First-principles data

PBEsol+DMFT at 600 K, paramagnetic run on manganese oxide Mn3O4 (No. 63), double counting: following, kelvin: 600 finished: paramagnetic DMFT band gap = 0.9 eV, largest screened local moment along one axis from paramagnetic DMFT = 4.8 Bohr magnetons, highest DMFT-calculated instantaneous local moment along the quantization axis = 4.84 Bohr magnetons
evGW0 from PBE run on cesium gold arsenide Cs3Au3As2 (No. 166) finished: minimum direct band gap (evGW0) = 2.35 eV
DFT (r2SCAN) run on tantalum nickel germanide TaNiGe (No. 62) finished: elastic shear modulus = 83 GPa, Young's modulus E = 221 GPa
r2SCAN linear response, mean field run on rubidium iron zinc arsenide RbFeZnAs2 (No. 131) finished: T_N^MFA (linear response) = 1273 K
DFT (r2SCAN) run on strontium nickel silicide SrNiSi2 (No. 63) finished: crystallographic density D_x = 4.61 g/cm3, atomization energy per atom = 4.47 eV/atom, total DOS at the Fermi energy = 0.45 per eV per atom
r2SCAN+rVV10 run on FeSbO4 (P21/c) finished: crystallographic density D_x = 6.08 g/cm3, E_compound − E_competing phases = -74 meV atom⁻¹, atomization energy per atom = 4.85 eV/atom [experiment: FeSbO4 (rutile, P42/mnm): density = 6 g/cm³ (powder)]
DFT (r2SCAN) run on lutetium nickel hydride LuNi2H6 (No. 225) finished: magnetic moment per atom = 0.00 μB per atom
DFT (r2SCAN) run on UCuSn (P63mc) finished: maximum on-site magnetic moment = 2.60 Bohr magnetons, magnetization = 0.00 T, magnitude of the spin polarization at the Fermi level = 0.0 %, energy gain of the FM state over the most stable alternative spin configuration = -16 meV per magnetic atom
DFT (r2SCAN) run on Hf4Mn5Fe3 intermetallic (No. 38) (remark: the magnetic order is undecided) finished: maximum on-site magnetic moment = 2.91 Bohr magnetons, magnetization = 0.72 T, magnitude of the spin polarization at the Fermi level = 35 %, energy gain of the FM state over the most stable alternative spin configuration = -89 meV per magnetic atom
DFT (r2SCAN) run on cesium copper fluoride CsCu2F6 (No. 141) finished: spin polarisation of the current along its most favourable direction = 96 %, maximum altermagnetic splitting ΔE_max = 0.58 eV, mean altermagnetic spin-splitting energy ⟨ΔE⟩ = 0.188 eV, E(lowest non-altermagnetic order) − E(lowest altermagnetic order) = 10.2 meV per magnetic atom
r2SCAN+rVV10 run on K2PtAt6 (No. 128) finished: atomic volume = 39.6 Å³/atom
r2SCAN+rVV10 run on Cs2TlSrBr5 (Cmc21) finished: crystallographic density D_x = 4.38 g/cm3, E_compound − E_competing phases = 48 meV atom⁻¹, atomization energy per atom = 3.37 eV/atom
DFT (r2SCAN) run on Sr2AlSbO6 (No. 166) finished: magnetic moment per atom = 0.00 μB per atom
r2SCAN+U run on VCO3 (R-3c) finished: calculated E_g (direct) = 2.47 eV
hybrid DFT (HSE06) run on LuWN3 (Pna21) finished: calculated band gap = 2.22 eV
DFT (r2SCAN) run on silver iron selenide AgFe3Se5 (No. 8) finished: crystallographic density D_x = 5.06 g/cm3, atomization energy per atom = 3.57 eV/atom